First-principles data

r2SCAN+rVV10 gives a supported Pd_6 cluster on 1L HfS2 (1T polytype) (most stable configuration found, no reaction with the surface) (remark: this method missed its lab check; a larger cell may hold a lower, longer shape; rests on an intact structure that is metastable against reacting with the surface) an E_frag (4 + 2 atoms, fragments adsorbed) of 0.00 eV.
PBEsol gives a 6-atom Al cluster on bare Si(100), with buckled dimers (p(2×2)) (lowest form found, unreacted with the surface) (remark: the same calculation in r2SCAN+rVV10 missed its lab check; the flat form isn't level) an E_frag (4 + 2 atoms, fragments adsorbed) of -0.38 eV.